Calculated properties

Compound & Space group & System & Theory & Result \\
\hline
Nb$_4$FeGa & P4/mcc, tetragonal & - & r2SCAN meta-GGA & average volume per atom 17 A^3/atom \\
Bi$_2$Po$_3$ & C2/m, monoclinic & - & r²SCAN+D4 & modulus of rigidity 14 GPa; Young modulus 35 GPa \\
CdBe4Te5 & Pmn21 & - & r2SCAN meta-GGA & E$_f$ -0.4 eV/atom \\
Cs3RbTlAl3S8 & C2 & start: r²SCAN & GW (G0W0@r²SCAN) & calculated VBM–CBM gap 4.2 eV \\